DFT results

r2SCAN+rVV10 predicts that a C interstitial in tetragonal SnBeAg2Te4 [I-42m] has a binding energy of one added C atom of -3.69 eV, a volume that one added C atom takes up of 6.5 Å³ and a change of the cell's net moment with one C atom added of 0.00 μB.

the study of adsorption in HSE06 (starting from r2SCAN's structures) predicts that the (110) surface of Heusler ScPd2In [Fm-3m] has an adsorption energy of H by HSE06 of -0.45 eV, an adsorption energy of S by HSE06 of -2.055 eV and an adsorption energy of H less that of S by HSE06 of 1.61 eV.

DFT-r2SCAN predicts that an orthorhombic AlNiNb(213) slab [Amm2] has a surface energy of 2.40 J/m².

DFT-r2SCAN gives monoclinic AuAgSe [C2/m] a bulk modulus of 32 GPa.

DFT-r2SCAN gives triclinic Al20Gd12O47S [P1] a bulk modulus of 177 GPa.

r2SCAN+U gives orthorhombic MoY3O7 [C2221] (remark: the magnetic order is undecided) a net moment of 0.09 μB per atom.

DFT-r2SCAN predicts that a monoclinic FeTlSe2(20-1) slab [C2/m] has a surface energy of 0.11 J/m².

the study of adsorption in HSE06+D4 (starting from r2SCAN's structures) predicts that a pyrite-type MgSe2(100) slab [Pa-3] has an adsorption energy of CO by HSE06+D4 of -0.52 eV.

DFT-r2SCAN predicts that Cd2SnGeN4 [Pmn21] has an electronic permittivity by r2SCAN of 8.20.

DFT-r2SCAN gives hexagonal Sm5Si3C [P63/mcm] a volume of 23.9 Å³ per atom.

an optimally tuned hybrid (PBE-based) gives orthorhombic PtK2Te2 [Immm] a tuned share of exact exchange at short range of 33.8 % and a spread of the Wannier function that it's tuned on of 2.99 Å².

DFT-r2SCAN gives tetragonal Zn4AuZr [I-4m2] a net moment of 0.15 μB per atom.